Computed values

* Zr3InB (Pm-3m, No. 221): r²SCAN CIELAB lightness 77, CIELAB a* (+ red, − green) -1, b* -10, chroma (C*ab) 10
* trirutile LiFe2F6 (P4_2nm, No. 102): r2SCAN+U shifted to the HSE06 gap refractive index in the long-wavelength limit 1.60, electronic part of the relative permittivity (εel) 2.55, RI at 589 nm 1.60, birefringence in the long-wavelength limit 0.061, birefringence at a wavelength of 589 nm 0.038, direct absorption edge (α = 1 μm⁻¹) 1.58 eV
* Rb2SeI4 (I4/mmm, No. 139): r2SCAN+rVV10 electron band mass 0.51 mₑ
* Ba2RhPtGe (P4/nmm, No. 129): r²SCAN interband ε2 at 3 eV 10, interband ε2 at 5 eV 5.6
* K2MnW3O12 (R-3m, No. 166): r2SCAN+U shortest W–O bond length 1.86 angstrom, shortest Mn–O bond length 1.87 angstrom, shortest K–O bond length 3.04 angstrom
* Cs3GaSe3 (C2/m, No. 12): r2SCAN+rVV10 E_form -1.30 eV/atom
* Al2V4O9 (C2/c): r2SCAN+U valence-band separation Ev1 − Ev2 within the VBM spin channel 0.00 eV
* Ca3AsP (C2/c, No. 15): r2SCAN+rVV10 electron DOS mass mde 0.36 mₑ, effective conduction band density of states (300 K) 5.5e+18 per cm³, CB1–CB2 separation 0.31 eV, effective mass of a hole (m*h) 1.0 mₑ, hole density-of-states effective mass 1.0 mₑ, NV (300 K) 2.6e+19 per cm³